Simulation summary

| crystal | symmetry | case | theory | remark | result |
|---|---|---|---|---|---|
| SiH₂Br* decomposition to SiH₂* + Br* on the Si termination of C49-TiSi₂(021) in the a < c < b cell setting | - | - | rev-vdW-DF2 | not checked against measurements | reaction energy relative to isolated adsorbed species, without coadsorbate interactions -0.42 eV |
| a-HfO₂ with a surface OH coverage of 6.7 per nm² | - | reaction O-H* + Hf(MeCp)2Me(OMe) → O-Hf(MeCp)2Me* + MeOH (Hf(MeCp)2Me(OMe) = methoxo(methyl)bis(methylcyclopentadienyl)hafnium) at a full inhibitor layer of bis(dimethylamino)dimethylsilane (bound by SiMe2(NMe2)2 + H* → SiC4H12N* + C2H7N; 1.7 per nm²), less one molecule per cell,, supercell area 1.19 nm², p_gas = 10 Pa | transition-state theory on r2SCAN+rVV10 | not checked against measurements; one patch of a glass that a learned potential made; with estimated vibrations | Arrhenius activation energy of the reaction from the adsorbed state at 250 °C 1.03 eV; log10 A (s⁻¹), reaction from the adsorbed state, 250 °C 9.8; decadic logarithm of the rate coefficient in s⁻¹ for reaction out of the adsorbed state at 250 °C -0.1; lg of the reactive collision probability at the surface at 250 °C -6.5 |
| the reaction CH3OH* + Cl* → CH3O* + HCl* on Ru(0001) | - | - | RPBE//rev-vdW-DF2 | only an estimate, as no saddle converged | E_a relative to separately adsorbed reactants 1.52 eV |
| pre-reaction complex of the gas-phase ligand exchange TaCl₅ + SiH(CH₃)₃ → TaHCl₄ + SiCl(CH₃)₃ | - | multiplicity: singlet | ωB97X-D3(BJ) | - | entropy relative to the separated reactants at 298 K and 1 bar -151.3 J/(mol K); tantalum–silicon interatomic distance for the additional bond joining the reactants 3.44 Å; Mayer bond order (MBO) of the additional Ta–Si bond linking the reactants 0.12; sum of Hirshfeld charges on the atoms of the first reactant -0.15 e |
| wurtzite-type AlN(0001) capacitor with Ti-terminated TiN(111) electrodes at zero bias | - | single-domain film of 6 cation layers, sharp interfaces, rocksalt TiN electrodes strained to the film lattice | PBEsol with a finer k-mesh on r2SCAN+rVV10 geometries | the same calculation in r2SCAN+rVV10 missed its lab check; the film is so thin that its interfaces distort its middle; sensitive to spin; includes any change in the interface's bonding | electron barrier with polarization pointing away from the electrode minus that with it pointing toward the electrode -0.23 eV |
| gas-phase reaction PtMe2(cod) + H2 → PtHMe(cod) + CH4 | - | cod: 1,5-cyclooctadiene | CCSD(T)//PBE0-D3(BJ) | not checked against measurements | 298 K reaction enthalpy -46.4 kJ mol⁻¹ |
| N-Ga3 dangling bond near the polar GaN/Si₃N₄ interfaces | - | N-face GaN(0001̄)/Si₃N₄, interface no. 2, 1.0 Å on the GaN side | r2SCAN meta-GGA | one site in one model; a metastable level in HSE06; the defect moves or rebonds away from this site; a nearby site is lower; a lower state of another sort isn't counted; the same calculation in HSE06 failed its lab check on Si and SiC | (0/-1) charge transition level above the VBM of GaN 0.40 eV |
| gas-phase dissociation TaCl5(NHMe2)⁻ → TaCl4(NHMe2) + Cl⁻ | - | - | ωB97M-V//ωB97X-D3(BJ) | not checked against measurements | 0 K dissociation energy 2.41 eV |
| a-SiO₂-coated a-InGaZnO₄ | - | O vacancy with added N (charge +4; spin moment 1 μB; 0.4 Å into the amorphous SiO2 from the interface; nearest its centre are N at 0.0 Å, O at 1.1 Å and In at 2.7 Å) in a stack | PBEsol on HSE06 geometries | atoms' shifts narrowly missed their lab check; one small model of the interface; includes a wider rearrangement of the stack; atoms move off their sites; the passivant doesn't stay bonded at the defect | defect-induced initial-state O 1s binding-energy shift for one atom 3.1 Å from the defect center (higher-valued of 2 site types at that distance) 2.06 eV; defect-induced O 1s core-level binding energy shift (initial-state approximation, single atom at 3.2 Å from the defect centre, lower-valued of 2 groups there) 0.88 eV; defect-induced initial-state O 1s binding-energy shift for one atom 3.2 Å from the defect center (higher-valued of 2 site types at that distance) 1.25 eV; defect-induced O 1s BE shift in the initial-state approximation (one atom, 3.3 Å from the defect center) 1.19 eV; defect-induced Si 2p BE shift in the initial-state approximation (one atom, 3.5 Å from the defect center) 1.37 eV; defect-induced O 1s BE shift in the initial-state approximation (one atom, 3.6 Å from the defect center) 0.82 eV |
| O-site vacancy in amorphous quaternary In–Ga–Zn–O, In:Ga:Zn = 1:4:1 | - | 174-atom supercell, sample 6 | HSE06 + transition-state theory with r2SCAN prefactors | a learned potential made the glass; not checked against measurements; the highest saddle's energy is only estimated | log D (base 10, D in cm²/s) for the +2 charge state at 100 °C -23.7; log D (base 10, D in cm²/s) for the +2 charge state at 200 °C -19.0; log D (base 10, D in cm²/s) for the +2 charge state at 300 °C -15.9; log D (base 10, D in cm²/s) for the +2 charge state at 400 °C -13.8 |
| clean α-Al₂O₃(0001) slab | - | surface O atom (bonded to 5 Al; 2.2 Å below the adsorbate-free surface's top heavy atom; one of 3 alike) beside reacted Cl2 (split into Cl (on O) and Cl (on Al)), adsorbed at a surface density of 0.73 × 10¹⁴ per cm² | r2SCAN ΔSCF on r2SCAN+rVV10 geometries | its lab check passed, but had no case like this; other products may be lower | O 1s BE (vs. E_vac of the adsorbate-free surface, one-point calibration to experiment) 535.78 eV; binding energy offset of the oxygen 1s photoemission peak from the substrate's own peak 0.44 eV; initial-state contribution to the O 1s core-level shift relative to the substrate peak 0.51 eV; O 1s final-state shift vs. the substrate line -0.07 eV |
| diplatinum silicide (Pt₂Si) | I4/mmm | (213) facet, outer planes as cut: Si/Pt/Pt/Si at depths of 0.0/0.3/1.0/1.3 Å, axes: 4.0 × 4.0 × 6.0 Å | r2SCAN+rVV10//rev-vdW-DF2 | not checked against measurements | surface energy σ (at mid-range chemical potentials) 2.0 J m-2 |